DFT results

HSE06 predicts that Al4Fe (I4/m) has an enthalpy of formation of 0.1 eV per atom.
vdW-DF-cx gives AgNiCo2 (P2_1/m) a total magnetic moment per atom of 1.0 μB per atom.
PET-OMat-S (machine-learned potential) predicts that Cu2MoTi3 (P-3m1) has an incompressibility of 138 GPa.
PBEsol+D3(BJ) predicts that RbCl3 (R-3m) has a softest optical mode frequency at q = 0 (negative if unstable) of 56.59 1/cm.
PET-OMAD-S (machine-learned potential) gives NbZrSi2Sb2 (P4mm) (on the lattice of ZrNbSi2As2) an elastic stiffness c44 of 140.6 GPa, a νH of 0.259, a vL (polycrystal) of 6.791 km s⁻¹, an aggregate shear-wave velocity VS of 3.871 km s⁻¹ and a Debye temperature (elastic) of 500.8 K.
LDA gives MnGaCu2Se4 (I-42m) (remark: doubtful: it includes the strain energy of another functional's geometry) an enthalpy of formation of -0.2 eV per atom.
PBEsol gives PbBeNa2P2 (P3m1) (remark: doubtful) a mean clamped-ion dielectric constant of 11.27 and a n_avg (long-wavelength limit, mean over directions) of 3.357.
r²SCAN+rVV10 gives molybdenum trioxide-II (P2_1/m) (-1.5% biaxial strain in the (001) plane) a largest Mo–ligand distance in the first coordination shell of 1.922 Å and a strain perpendicular to the (001) plane of 2.206 %.
r2SCAN predicts that magnesium telluride (MgTe) (P6_3/mmc) (at 4 GPa) has a median photon energy hν for optical transitions of 5.571 eV.
GFN1-xTB (tight binding) gives SnSi4Ge4C (Cm) (+0.75% biaxial strain in the (100) plane) a mean atomic volume of 21 Å3/atom.
PBEsol gives Zn2CdCaO4 (P3m1) a directionally averaged hole effective mass (harmonic mean) of 1.604 m0.
PBEsol gives MgHfZrAg (P4mm) a DOS near EF (about ±0.2 eV) of 0.522 states/eV per atom and an average Fermi velocity of 4.230 10⁵ m/s.
r2SCAN gives Ni2RhCo7 (P3m1) a density of 9.475 g cm⁻³, a mean nearest-neighbour distance of 2.446 Å, an a of 2.519 Å, a c lattice constant of 20.18 Å and a mean distance d_avg of the 12 nearest atoms from the Rh site of 2.563 Å.
r2SCAN predicts that In4AsP3S8Se8 (C2) has a mean atomic volume of 27 Å3/atom.
PBEsol predicts that AgRh7 (Fm-3m) (+2.4% biaxial strain in the (001) plane) has a DOS near EF (about ±0.2 eV) of 1.611 states/eV per atom, an energy relative to the unstrained structure of 17.10 meV/atom and an average in-plane stress (σxx + σyy)/2 (tensile > 0) of 7.751 GPa.
optB88-vdW gives Sn6H18F2N2Pd (C2/m) (at 6 GPa) a theoretical Eg of 1.4 eV.
LDA predicts that KHCl2 (R-3m) (remark: doubtful) has a directionally averaged hole effective mass (harmonic mean) of 1.809 m0.
SevenNet-l3i5 (machine-learned potential) predicts that Eu2STe (Pmc2_1) has an enthalpy of formation of -1.8 eV per atom.
HSE06 gives AuK2Rb2Br2Cl (P2/m) an a of 8.335 Å, a unit-cell parameter b of 4.782 Å, a c lattice constant of 8.363 Å, a density of 3.391 g cm⁻³, a mean nearest-neighbour distance of 3.367 Å and a cell angle beta (conventional cell) of 109.6 degrees.
rev-vdW-DF2 gives Ta2PtS4Se2 (C2/m) (-1.2% uniaxial strain along [010]) a mean atomic volume of 20 Å3/atom.
PBEsol+DMFT predicts that Hf2VSSe5 (Cm) has a maximum PM-phase persistent d-shell moment of 1.156 μB, a max. instantaneous d moment of 2.029 μB and a quasiparticle mass enhancement factor m*/mb of 1.888.
HSE06 gives AlCr4CuSe8 (F-43m) (+2% uniaxial strain along [110]) a theoretical Eg of 0.9 eV.
PBEsol predicts that Fe3Pt8 (C2/m) has an incompressibility of 251 GPa.
HSE06 gives Ge4SeTe3 (Pmc21) (+3% biaxial strain in the (001) plane) a theoretical Eg of 0.9 eV.